First-principles data

delafossite AgFeO2 [R-3m] by r2SCAN+U => electron density-of-states effective mass 1.6 m_0, effective density of states in the conduction band at 300 K 5.2e+19 per cm³, E(next same-spin CB) − E(lowest CB) 0.02 eV, hole effective mass 1.8 m_0, valence band DOS mass 3.7 m_0, VB effective density of states at 300 K 1.8e+20 per cm³
Ba4Bi2O9 [P-1] by r2SCAN meta-GGA => electron occupation of the 5p subshell per barium atom 5.9, barium 5p band centre (filled states only, valence band top at zero) -10.49 eV, electron occupation of the 6s subshell per bismuth atom 1.0, bismuth 6s band centre (filled states only, valence band top at zero) -8.19 eV, electron occupation of the 6p subshell per bismuth atom 1.1, bismuth 6p band centre (filled states only, valence band top at zero) -3.37 eV
BiRbS4Si [P21/c] by r2SCAN+rVV10 => elastic constant C11 62.7 GPa, elastic constant C12 11.1 GPa, elastic constant C13 12.7 GPa, elastic constant C22 54.5 GPa, elastic constant C23 7.3 GPa, elastic constant C33 42.7 GPa
K2Hf(PO4)2 [P-3] by r2SCAN meta-GGA => hull distance 0.0 meV/atom, cohesive energy 5.73 eV atom⁻¹, calculated density 3.57 g/cc, formation enthalpy with spin-orbit coupling -2.839 eV atom⁻¹
Ag3NbS4 [Pmn21] by HSE06 hybrid DFT => calculated energy gap 2.03 eV
AgMnSnS4 [Imma] by r2SCAN meta-GGA => electron occupation of the 4d subshell per silver atom 9.8, silver 4d band centre (filled states only, valence band top at zero) -3.43 eV, electron occupation of the 3d subshell per manganese atom 5.2, manganese 3d band centre (filled states only, valence band top at zero) -3.33 eV, electron occupation of the 5s subshell per tin atom 1.2, tin 5s band centre (filled states only, valence band top at zero) -8.49 eV
MnNp2N3 [Immm] by r2SCAN meta-GGA => V/N 13.1 Å3/atom
Cl3Cu2 [Cc] by r2SCAN+U => net magnetization 0.20 μB/atom
LaGaTiO5 [C2/c] by HSE06 hybrid DFT => calculated direct band gap 4.63 eV, calculated Eg (with SOC) 4.55 eV
O12PaTl2W3 [R-3m] by r2SCAN meta-GGA => E_form -2.37 eV atom⁻¹
Ba5Ge2In [I4/mcm] by r2SCAN meta-GGA => electron occupation of the 5p subshell per barium atom 6.0, centroid of the occupied Ba 5p PDOS (EF = 0) -14.21 eV, electron occupation of the 5s subshell per indium atom 1.7, centroid of the occupied In 5s PDOS (EF = 0) -4.90 eV, electron occupation of the 5p subshell per indium atom 3.2, centroid of the occupied In 5p PDOS (EF = 0) -0.79 eV
AuIrTe2 [R-3m] by r2SCAN+rVV10 => compression modulus 92 GPa
Ba3N2Sn2 [P21/m] by r2SCAN+rVV10 => σ_abs/V for a small spherical nanoparticle in water at λ = 400–700 nm 12 μm²/μm³, σ_abs/V for a small spherical nanoparticle in water at λ = 700–1350 nm 4.4 μm²/μm³
Pt4ScSi2Y [Amm2] by r2SCAN meta-GGA => worst-axis ρ0λ 37.7 ×10⁻¹⁶ Ω m²
CaO3Pd [Cmcm] by r2SCAN meta-GGA => electron mass parallel to the a-axis 0.81 m_0, electron effective mass me* along the b direction 1.0 m_0, me* along c 5.0 m_0
LaRh2Si2 [P4/nmm] by r2SCAN meta-GGA => bare Drude plasma energy 4.08 eV, smallest principal Drude plasma energy ħω_p 2.06 eV, lowest plasmon excitation energy 16.12 eV, −Re(ε)/Im(ε) at a wavelength of 633 nm 0.16, percentage of solar radiation absorbed by an opaque slab 43 %, visible light transmittance of a 10 nm film 36 %